Computed values

* one Hf atom filling a single Ir vacancy 4.4 Å beneath the Al/Ir-terminated (110) facet of IrAl: r2SCAN+rVV10 on rescaled rev-vdW-DF2 geometries (remark: the same calculation in rev-vdW-DF2 missed its lab check on pure metals) substitution energy (Hf taken from solid Hf, Ir returned to solid Ir) 2.27 eV
* W substituting for one Rh atom in the first layer of the Rh(110) surface: r2SCAN+rVV10 on rescaled rev-vdW-DF2 geometries (remark: the same calculation in rev-vdW-DF2 missed its lab check on pure metals) substitution energy (W taken from solid W, Rh returned to solid Rh) -0.42 eV, segregation energy (from the like site 5.2 Å deep, negative if this site is favored) 0.66 eV
* I substituting for one Co atom at a depth of 3.8 Å in Co/Si-terminated CoSi2(110): RPBE on rescaled rev-vdW-DF2 geometries (remark: the same calculation in rev-vdW-DF2 missed its lab check on pure metals) substitution energy (I taken from gaseous HI minus ½ H2, Co returned to ferromagnetic solid Co) 5.30 eV
* P substituting for one Nb atom in the first layer of the Nb(110) surface: RPBE on rescaled rev-vdW-DF2 geometries (remark: the same calculation in rev-vdW-DF2 missed its lab check on pure metals) substitution energy (P taken from gaseous PH3 minus 3/2 H2, Nb returned to solid Nb) -1.64 eV, segregation energy (from the like site 4.6 Å deep, negative if this site is favored) -0.74 eV
* Si in place of one Co atom 2.1 Å below the Al/Co-terminated CoAl(110) surface: BEEF-vdW on rescaled rev-vdW-DF2 geometries (remark: the same calculation in rev-vdW-DF2 missed its lab check on pure metals; metastable, as a structure with a displaced host atom lies lower) substitution energy (Si taken from solid Si, Co returned to ferromagnetic solid Co) 1.28 eV, segregation energy (from the like site 4.1 Å deep, negative if this site is favored) -0.88 eV
* In in place of one Cu atom 2.5 Å below the Cu(110) surface: rev-vdW-DF2 (remark: this method missed its lab check on pure metals) substitution energy (In taken from gaseous InH3 minus 3/2 H2, Cu returned to solid Cu) -1.69 eV, segregation energy (from the like site 3.7 Å deep, negative if this site is favored) 0.02 eV
* Zn in place of one Si atom 4.5 Å below the Si-terminated hexagonal MoSi2(10-11) surface: r2SCAN+rVV10 on rescaled rev-vdW-DF2 geometries (remark: the same calculation in rev-vdW-DF2 missed its lab check on pure metals) substitution energy (Zn taken from solid Zn, Si returned to solid Si) 0.90 eV
* Ti in place of one Si atom in the top plane of the Si-terminated MnP-type RhSi(011) surface, axes b < a < c: RPBE on rescaled rev-vdW-DF2 geometries (remark: the same calculation in rev-vdW-DF2 missed its lab check on pure metals) substitution energy (Ti taken from solid Ti, Si returned to solid Si) 0.76 eV, segregation energy (from the like site 4.2 Å deep, negative if this site is favored) -0.33 eV
* Al occupying a single Si vacancy 3.1 Å below the δ-Ni2Si(100) surface with Ni termination, shortest axis b, longest axis c: RPBE on rescaled rev-vdW-DF2 geometries (remark: the same calculation in rev-vdW-DF2 missed its lab check on pure metals; the clean slab may be magnetic) substitution energy (Al taken from solid Al, Si returned to solid Si) 0.19 eV
* Si in place of one Ti atom 1.0 Å below the Si-terminated C54-TiSi2(111) surface, lattice constants ordered a < b < c: r2SCAN+rVV10 on rescaled rev-vdW-DF2 geometries (remark: the same calculation in rev-vdW-DF2 missed its lab check on pure metals; the clean surface is partly reconstructed; a whole plane shifted sideways, so it may depend on the slab's size) substitution energy (Si taken from solid Si, Ti returned to solid Ti) 2.90 eV, segregation energy (from the like site 4.7 Å deep, negative if this site is favored) -1.55 eV
* Co(0001) (FM state) with Ag on one Co site 1.9 Å deep: r2SCAN+rVV10 on rescaled rev-vdW-DF2 geometries (remark: the same calculation in rev-vdW-DF2 missed its lab check on pure metals) substitution energy (Ag taken from solid Ag, Co returned to ferromagnetic solid Co) 1.87 eV, segregation energy (from the like site 4.0 Å deep, negative if this site is favored) 0.14 eV
* substitutional Ta on one Si site 5.1 Å below the Si-terminated PtSi(011) surface, shortest axis b, longest axis c: rev-vdW-DF2 (remark: this method missed its lab check on pure metals) substitution energy (Ta taken from solid Ta, Si returned to solid Si) 1.87 eV
* single Ni dopant replacing a host atom 4.4 Å under the Mo(110) surface: r2SCAN+rVV10 on rescaled rev-vdW-DF2 geometries (remark: the same calculation in rev-vdW-DF2 missed its lab check on pure metals) substitution energy (Ni taken from ferromagnetic solid Ni, Mo returned to solid Mo) 1.01 eV
* N_Si defect 2.1 Å beneath the Sc-terminated (010) surface of ScSi, axes c < a < b: RPBE on rescaled rev-vdW-DF2 geometries (remark: the same calculation in rev-vdW-DF2 missed its lab check on pure metals; run without spin, though it may be magnetic) substitution energy (N taken from gaseous NH3 minus 3/2 H2, Si returned to solid Si) 1.75 eV, segregation energy (from the like site 5.4 Å deep, negative if this site is favored) -0.33 eV
* Ta_W in WSi2(112) (tetragonal, Si-terminated, site depth 5.1 Å): BEEF-vdW on rescaled rev-vdW-DF2 geometries (remark: the same calculation in rev-vdW-DF2 missed its lab check on pure metals) substitution energy (Ta taken from solid Ta, W returned to solid W) -0.06 eV
* Ni(100) (FM state) with Ge on one Ni site 3.4 Å deep: rev-vdW-DF2 (remark: this method missed its lab check on pure metals) substitution energy (Ge taken from solid Ge, Ni returned to ferromagnetic solid Ni) -0.87 eV, segregation energy (from the like site 5.2 Å deep, negative if this site is favored) 0.02 eV